Simulation summary

CsLi2(OH)3 [P21/m, No. 11] by DFT (r2SCAN) -> rms displacement u_rms of Cs along [100] at T = 298 K 0.140 angstrom, square root of the b-axis mean-square displacement of Cs at 298 K 0.123 angstrom, rms vibrational amplitude of cesium in the c direction at 298 K 0.141 angstrom, rms displacement u_rms of Li along [100] at T = 298 K 0.141 angstrom, square root of the b-axis mean-square displacement of Li at 298 K 0.117 angstrom, rms vibrational amplitude of lithium in the c direction at 298 K 0.138 angstrom
hexagonal Y2O2S [P-3m1, No. 164], electrons by r²SCAN + spin-orbit coupling -> S at carrier concentration 1e+18 cm⁻³ and T = 900 K -656 uV/K, S at carrier concentration 1e+19 cm⁻³ and T = 900 K -458 uV/K, S at carrier concentration 1e+20 cm⁻³ and T = 900 K -265 uV/K, S at carrier concentration 1e+21 cm⁻³ and T = 900 K -111 uV/K
MnPS4 [C2/m, No. 12], temp. 600 K by r²SCAN+rVV10 -> cubic-to-harmonic force ratio in percent at classical thermal displacements 22, four-phonon scattering as a percentage of all scattering of heat-carrying phonons 11, percent of lattice heat conduction due to interband phonon tunneling 3
K2PtC2 [P-3m1, No. 164] by HSE06 + spin-orbit coupling -> intrinsic a-axis conductivity per unit relaxation time (σa/τ) at T = 900 K 0.0023 ×10¹⁸ per Ω m s, undoped electrical conductivity over relaxation time along the c axis at 900 K 0.023 ×10¹⁸ per Ω m s
Cu2CdSiSe4 [I-42m], electrons by r²SCAN + spin-orbit coupling (remark: The undoped crystal's own electrons and holes change the coefficient by 10 μV/K or more up to 10¹⁸ per cm³ at 900 K, and the second set's often at heavier doping and lower temperature too. Those values hang on the gap, and on giving electrons and holes the same relaxation time. r2SCAN usually makes a gap too narrow. HSE06 gives these bands a gap of 1.45 eV) -> S at carrier concentration 1e+18 cm⁻³ and T = 300 K -219 uV/K, S at carrier concentration 1e+19 cm⁻³ and T = 300 K -77 uV/K, S at carrier concentration 1e+20 cm⁻³ and T = 300 K -24 uV/K
VO(SeO4) [C2/c, No. 15] by r²SCAN and HSE06 (remark: has imaginary modes) -> high-frequency dielectric constant 4.55, refraction index 2.13, optical anisotropy Δn 0.639, electronic zero-frequency reflectivity R(0) 0.131, electronic polarizability 11.2 Å³ per formula unit, highest LO frequency of the IR-active modes 975 cm-1
Ba2ZnAsN [P21/m, No. 11], holes by r²SCAN + spin-orbit coupling (remark: The undoped crystal's own electrons and holes change the coefficient by 10 μV/K or more up to 10¹⁸ per cm³ at 900 K, and the second set's often at heavier doping and lower temperature too. Those values hang on the gap, and on giving electrons and holes the same relaxation time. r2SCAN usually makes a gap too narrow. HSE06 gives these bands a gap of 1.31 eV) -> S at carrier concentration 1e+18 cm⁻³ and T = 600 K 571 uV/K, S at carrier concentration 1e+19 cm⁻³ and T = 600 K 373 uV/K, S at carrier concentration 1e+20 cm⁻³ and T = 600 K 177 uV/K, S at carrier concentration 1e+21 cm⁻³ and T = 600 K 26 uV/K
BiMgVO5 [P21/c, No. 14], electrons by HSE06 + spin-orbit coupling -> S at carrier concentration 1e+18 cm⁻³ and T = 300 K -724 uV/K, S at carrier concentration 1e+19 cm⁻³ and T = 300 K -526 uV/K, S at carrier concentration 1e+20 cm⁻³ and T = 300 K -328 uV/K, S at carrier concentration 1e+21 cm⁻³ and T = 300 K -130 uV/K
SnGeTe2 [R3m], holes by r²SCAN + spin-orbit coupling (remark: The undoped crystal's own electrons and holes change the coefficient by 10 μV/K or more up to 10¹⁹ per cm³ at 300 K, up to 10²⁰ at 600 K and up to 10²⁰ at 900 K, and the second set's often at heavier doping and lower temperature too. Those values, of which some even have their sign reversed, hang on the overlap, and on giving electrons and holes the same relaxation time. r2SCAN can close a real gap. HSE06 gives these bands a gap of 0.05 eV) -> maximum power factor per unit relaxation time (PF/τ) at 300 K 4.0 ×10¹⁰ W/(m K² s), maximum power factor per unit relaxation time (PF/τ) at 600 K 12 ×10¹⁰ W/(m K² s), maximum power factor per unit relaxation time (PF/τ) at 900 K 18 ×10¹⁰ W/(m K² s)
TlScMo2O8 [P-3m1, No. 164] by hybrid DFT (HSE06) -> high-frequency dielectric constant 3.24, refraction index 1.80, optical anisotropy Δn 0.075, electronic zero-frequency reflectivity R(0) 0.082, electronic polarizability 22.2 Å³ per formula unit
Ba2OBr2 [Ibam, No. 72] by r²SCAN and r²SCAN+rVV10 -> highest LO frequency of the IR-active modes 410 cm-1
MgCr2O4 [Cmcm] by r²SCAN+U -> average Mg vibrational frequency ωav 279 cm-1, average Cr vibrational frequency ωav 322 cm-1, average O vibrational frequency ωav 479 cm-1